We ran r²SCAN+rVV10 on the band of the umbrella of CH3 bonded to Al (one mode per cell) at the reacting site after the step AlMe2* → AlMe* + Me* (earlier: AlMe3 monomer dissociates at its bond to Me) on bare surface of amorphous InGaZnO4 (1.2 nm² per periodic cell) (remark: such values missed their lab check in r2SCAN+rVV10; one small patch, and a learned potential made the glass; the product may have lower forms) and found that its harmonic wavenumber is 1204 cm-1. We ran r²SCAN+rVV10 on the band of the O-H stretch of hydrogen-bonded OH bonded to Si (the higher in wavenumber of 2 such; one mode per cell) at the reacting site before the step (O)2Hf(NEtMe)2* + H2O → (O)2Hf(NEtMe)(OH)* + HNEtMe (earlier: Hf(NEtMe)4 binds at O-H and loses NEtMe as HNEtMe, then the grafted group loses NEtMe as HNEtMe to another O-H) on amorphous SiO2 slab bearing 4.1 OH per square nanometer of surface (1.5 nm² per periodic cell) (remark: such values missed their lab check in r2SCAN+rVV10; one small patch, and a learned potential made the glass) and found that its harmonic wavenumber is 3593 cm-1 and its ν̃_harm with H replaced by ²H is 2621 cm-1. We ran rev-vdW-DF2 on the band of the rock of CH3 bonded to C (mixed with the rock of CH3 bonded to N; rock of CH2 bonded to C and N; the 2nd highest in wavenumber of 3 such; 3 modes per cell) at the reacting site after the step Hf(NEtMe)4 → Hf(NEtMe)3* + NEtMe* on bare (0001) facet of β-phase Si3N4 (1.5 nm² per periodic cell) (remark: such values missed their lab check in r2SCAN+rVV10; the product may have lower forms) and found that its intensity-weighted band center in the harmonic approximation is 1077 cm-1. When the band of the umbrella of SiH3 bonded to Si (one mode per cell) at the reacting site after the step Si2H6(g) → Si2H5* + H* (at two neighbouring top atoms (bare Si and bare Si)) on Si(111) with adsorbed H covering the rest of the surface (1.2 nm² per periodic cell) is calculated with rev-vdW-DF2 (remark: the product may have lower forms), the harmonic wavenumber is 839 cm-1. We ran DFT (PBEsol) on the band of the C-C stretch of CH bonded to two C and Pt (mixed with the bend of CH bonded to two C and Pt; the higher in wavenumber of 2 such; one mode per cell) at the reacting site after the step Pt(MeCp)Me3 → C9H15Pt* + H* (Pt(MeCp)Me3 dissociates at a C-H bond of the ring's methyl) on (2×2)-O/Ir(111), 0.25 ML in fcc hollow sites (1.0 nm² per periodic cell) (remark: such values missed their lab check in r2SCAN+rVV10; the product may have lower forms) and found that its harmonic wavenumber is 1462 cm-1. When the band of the umbrella of CH3 bonded to Si (3 modes per cell) at the reacting site after the step SiMe3(NMe2) → SiMe3* + NMe2* on Ru(0001), with a quarter layer of O in hcp hollows (2×2) (1.0 nm² cell) is calculated with rev-vdW-DF2 (remark: such values missed their lab check in r2SCAN+rVV10; the product may have lower forms), the intensity-weighted band center in the harmonic approximation is 1237 cm-1. We ran r²SCAN+rVV10 on a loss peak (mostly the O-H stretch of hydrogen-bonded OH bonded to two Al; the lower in wavenumber of 2 such) in the infrared difference spectrum (after less before, reacting groups only, field normal to the surface, 20 cm-1 line width) of the step O-H* + O-Hf(OH)3* → (O)2Hf(OH)2* + H2O (earlier: HfCl4 binds at O-H and loses Cl as HCl, then H2O replaces the grafted group's Cl with OH, releasing HCl (three times)) on hydroxylated α-Al2O3(0001) slab bearing 15.3 bridging OH per square nanometer of surface (1.4 nm² per periodic cell) (remark: such values missed their lab check in r2SCAN+rVV10; the product may have lower forms) and found that its harmonic wavenumber is 3586 cm-1.